DFT results

DFT-LDA predicts that V6O (#162) (at the lattice parameters of Ti6O) has an average DOS within approximately ±0.2 eV of the Fermi level of 1.988 states/eV per atom.

r2SCAN-L predicts that hcp Cr (P63/mmc) has an average DOS within approximately ±0.2 eV of the Fermi level of 1.423 states/eV per atom, a Fermi-surface average of v_F of 3.360 10⁵ m/s and an E − E_bcc of 429.9 meV/atom.

r2SCAN-L gives BaYAg4 (#216) an average DOS within approximately ±0.2 eV of the Fermi level of 0.779 states/eV per atom.

r2SCAN meta-GGA predicts that Pd6Si (#123) (under 6 GPa) has an average DOS within approximately ±0.2 eV of the Fermi level of 0.474 states/eV per atom.

WC gives RuSi2 (#123) an average DOS within approximately ±0.2 eV of the Fermi level of 0.280 states/eV per atom and a Fermi-surface average of v_F of 4.129 10⁵ m/s.

HSE12s gives Ni3PdSn3 (Cm) an average DOS within approximately ±0.2 eV of the Fermi level of 0.392 states/eV per atom.

WC predicts that Fe2Sn (P-3m1) has an average DOS within approximately ±0.2 eV of the Fermi level of 0.693 states/eV per atom, a Fermi-surface average of v_F of 4.386 10⁵ m/s, a spin polarization near the Fermi level of -42.84 % and a maximum local spin moment of 2.411 μB.

DFT (PBEsol) gives Nb2W5 (#166) an average DOS within approximately ±0.2 eV of the Fermi level of 0.411 states/eV per atom.